{"compound": "As₄Te₃", "space_group": "R-3m", "system": "under 1.5 GPa", "method": "TASK", "calculated energy gap [eV]": 0.00}